TiSn3O8 in Cmmm, neutral H interstitial, 24-atom cell by DFT-PBEsol → largest shift of a host atom 0.334 Å
GeSi3 in C2, neutral F interstitial, 24-atom cell by DFT-PBEsol → largest shift of a host atom 0.485 Å
trigonal Ge2PbC3 in P3m1, neutral O interstitial defect, supercell size: 24 atoms by DFT (r2SCAN) → largest shift of a host atom 0.404 Å
orthorhombic NbTi3O8 in Cmmm, neutral H interstitial defect, supercell size: 24 atoms by DFT (r2SCAN) → largest shift of a host atom 0.233 Å
trigonal GeSi4C in P3m1, neutral Si-site vacancy (site 2 of 4), supercell size: 24 atoms by DFT (r2SCAN) → largest shift of a host atom 0.240 Å
cubic AlAs, neutral Al interstitial, supercell size: 32 atoms by DFT-PBEsol → largest shift of a host atom 0.201 Å
tetragonal HfSiS in P4/nmm, neutral Si interstitial, -1% biaxial strain in the (001) plane, 24-atom supercell by DFT-PBEsol → largest shift of a host atom 0.325 Å
tetragonal BaTe2 in I4/mcm, neutral Te-site vacancy, supercell size: 24 atoms by DFT-PBEsol → largest shift of a host atom 1.343 Å
tetragonal ZrO2 in P42/nmc, neutral Zr interstitial, supercell size: 48 atoms by DFT-PBEsol → largest shift of a host atom 0.166 Å
hexagonal TiMoS4 in P-6m2, neutral Ti interstitial, supercell size: 24 atoms by PBE+D3(BJ) → largest shift of a host atom 0.143 Å
cubic ordered BeTe0.25Se0.75 in P-43m, neutral Se interstitial, supercell size: 32 atoms by DFT (r2SCAN) → largest shift of a host atom 1.103 Å
tetragonal KMnAs in P4/nmm, neutral O interstitial defect, supercell size: 24 atoms by DFT-PBEsol → largest shift of a host atom 0.162 Å
hexagonal VBC in P-6m2, neutral B interstitial, supercell size: 36 atoms by DFT (LDA) → largest shift of a host atom 0.709 Å
monoclinic ordered Zr0.25Ti0.75Si in Pm, neutral B interstitial defect, supercell size: 32 atoms by DFT-PBE → largest shift of a host atom 0.243 Å
hexagonal MoVTe4 in P-6m2, neutral O interstitial defect, supercell size: 24 atoms by rev-vdW-DF2 → largest shift of a host atom 0.123 Å
NaTl-type LiAl, neutral Li interstitial, supercell size: 32 atoms by DFT-PBEsol → largest shift of a host atom 0.747 Å